First-principles data

compound	symmetry	functional	result
Ti3Al5	P4/mmm	r2SCAN meta-GGA	volume per atom 16.1 A^3/atom
calcium tetraboride(101) surface	P4/mbm	r2SCAN+rVV10	E_vac − E_F 4.11 eV